As at an interstitial site ($\mathrm{As_{i}}$) in sinoite (disilicon dinitride oxide) was studied in r2SCAN (remark: the spin is unsure; a lower state may be missing), where its As local moment for q = +2 (PAW sphere) equals 0.44 μB and its As local moment for q = 0 (PAW sphere) equals 0.41 μB.
Interstitial As in CaF2 (space group Fm-3m) was studied in r2SCAN (remark: a lower state may be missing; the spin is unsure; this charge state isn't settled), where its As local moment for q = +4 (PAW sphere) equals 0.30 μB, its As local moment for q = +2 (PAW sphere) equals 0.41 μB, its As local moment for q = 0 (PAW sphere) equals 0.41 μB and its As local moment for q = -2 (PAW sphere) equals 0.39 μB.